crystal & symmetry & case & theory & result & measured \\
\hline
tetragonal PrSeCl & P4/nmm, No. 129 & - & PBEsol+SOC & highest spin moment of any atom 1.895 μB; magnitude of the largest atomic orbital magnetic moment 1.764 μB & - \\
cubic CoO (cobaltous oxide) & F-43m, No. 216 & tetrahedral spin order & HSE06 & highest spin moment of any atom 2.336 μB & CoO (Fm-3m): ordered moment = 3.8 μB (for Co, bulk) \\